DFT results

According to r²SCAN+rVV10, bis(ethylcyclopentadienyl)ruthenium adsorbed on a full inhibitor layer of butylamine (bound by BuNH2 → C4H11N*; 1.7 per nm²) on a-Si3N4 slab terminated by NH2 (4.3 nm⁻²) and NH (4.3 nm⁻²) (1.16 nm² cell) (remark: one patch of a glass that a learned potential made; the reference layer relaxed to a lower form; the slab has a lower form) has a shortest distance from the molecule's H to the surface's N of 2.42 Å, a height of the precursor's Ru above the undisturbed layer's top heavy atom of 0.2 Å and a net Bader charge of the adsorbed molecule of -0.01 e.